DFT results

Calculations on an In atom (bonded to 5 O at 2.05 to 2.34 Å) in low-density a-InGaZnO4 (ρ = 5.53 g/cm³) (quenched sample no. 7, free of defects) with r²SCAN (remark: such values missed their lab check, which had only other elements; a learned potential made the glass) yield a quadrupole coupling C_Q of ¹¹⁵In of -273 MHz and a field-gradient asymmetry η of 0.53.